formula  symmetry  system  method  remark  result
amorphous In-Ga oxide (In:Ga = 1:1)  -  O atom (bonded to 2 In and 1 Ga; 3.99 Å from the defect) at interstitial H (charge +1; as a hydroxyl; nearest metals In at 2.4 Å, Ga at 2.4 Å, Ga at 2.5 Å, In at 2.6 Å and In at 3.8 Å)  LAK on r2SCAN geometries  such values missed their lab check; a learned potential made the glass  ¹⁷O quadrupole coupling constant (C_Q) 5.83 MHz
orthorhombic Hf0.5Zr0.5O2 (space group Pbca, antipolar)  -  Hf16Zr16O64 SQS supercell, one configuration, matched to the polar phase's (011) plane at +1% biaxial strain, own lowest-energy orientation  r2SCAN+rVV10  -  average Bader charge of Hf 2.73 e; average Bader charge of Zr 2.69 e; average Bader charge of O -1.36 e
zinc-blende GaAs  F-43m  Au on Ga's site, in its lowest form at each charge  r2SCAN  the spin is unsure  minimum principal component of the elastic dipole tensor for q = 0 (positive = expansive) -1.0 eV; middle principal value of the elastic dipole tensor Pij at q = 0 (positive = expands the crystal) 0.0 eV; elastic dipole tensor, max. principal value (q = 0, > 0 for expansion) 6.4 eV
amorphous hydrogenated silicon with 10 at.% hydrogen content (simulated as H12Si108)  -  one Xe atom, at one cell's bottleneck, in a ring of 11 Si atoms, centred 2.19 Å from the nearest atom of the undisturbed glass, closest contact Xe to Si 2.90 Å, at the transition state  r2SCAN+rVV10  a learned potential made the glass; bonds of the glass change; a lower path may be missing  net atomic charge on Xe (Bader) -0.05 e; largest shift in position of a host atom 1.23 angstrom; deformation energy of the glass 3.24 eV